According to hybrid DFT (HSE06), rhombohedral Sc4In3N7 [R3m] has a calculated VBM–CBM gap of 1.85 eV.